InCr5Se8 (space group Cm) by r²SCAN => mean Bader basin volume (In) 31.0 Å³, mean Bader basin volume (Cr) 10.7 Å³, mean Bader basin volume (Se) 27.6 Å³